| Compound | Case | Method | Remark | Result |
|---|---|---|---|---|
| low-density non-crystalline InGaZnO4 (mass density 4.75 g/cm³) | O atom (bonded to 2 In and 1 Ga; to 2 In, 1 Ga and 1 Zn without the defect; 3.17 Å from the defect) at an O vacancy holding one H (charge +1; as H on metal; the missing O was bonded to 2 Ga and 1 Zn; nearest metals Zn at 2.0 Å, Ga at 2.5 Å, Ga at 3.3 Å, In at 3.6 Å and In at 3.7 Å) | r2SCAN | such values missed their lab check; a learned potential made the glass; includes a lasting rearrangement of the glass | quadrupole coupling C_Q of ¹⁷O 4.30 MHz; field-gradient asymmetry η 0.29 |
| amorphous In-Ga-Zn oxide (In:Ga:Zn = 1:3:2) | O atom (of a hydroxyl; neighbours Ga at 1.97 Å (which has 4 O), Zn at 2.00 Å (4 O), Zn at 2.08 Å (4 O); H at 1.013 Å; 1.01 Å from the defect) at interstitial H (charge +1; as a hydroxyl; nearest metals Ga at 2.5 Å, Zn at 2.6 Å, Zn at 2.6 Å, Zn at 2.7 Å and Zn at 2.7 Å) | HSE06 on r2SCAN geometries | such values missed their lab check; a learned potential made the glass; the sign means little, as η is near 1 | quadrupole coupling C_Q of ¹⁷O -3.56 MHz; field-gradient asymmetry η 0.93 |
| non-crystalline In-Zn oxide of metal composition In:Zn = 1:1 | O atom (bonded to 4 In; 3.69 Å from the defect) at an O vacancy holding two H (charge +2; as one H on metal and a hydroxyl; the missing O was bonded to 3 In and 1 Zn; nearest metals Zn at 1.9 Å, In at 2.2 Å, In at 2.2 Å, In at 2.7 Å and Zn at 3.3 Å) | LAK on r2SCAN geometries | such values missed their lab check; a learned potential made the glass; the structure isn't a minimum in HSE06 | quadrupole coupling C_Q of ¹⁷O 5.83 MHz |
| non-crystalline In-Zn oxide of metal composition In:Zn = 2:1 | O atom (bonded to 2 In and 2 Zn; 3.95 Å from the defect) at an O vacancy holding one H (charge +1; as H on metal; the missing O was bonded to 2 In and 2 Zn; nearest metals In at 2.1 Å, Zn at 2.2 Å, Zn at 2.6 Å, In at 2.6 Å and Zn at 3.3 Å) | LAK on r2SCAN geometries | such values missed their lab check; a learned potential made the glass | quadrupole coupling C_Q of ¹⁷O 1.90 MHz |
| amorphous oxide with a metal composition of In:Ga:Zn = 1:1:2 | O atom (bonded to 4 Zn at 1.93 to 2.10 Å), non-defective cell, melt-quench realization 5 | r2SCAN | such values missed their lab check; a learned potential made the glass | quadrupole coupling C_Q of ¹⁷O 2.72 MHz; field-gradient asymmetry η 0.65 |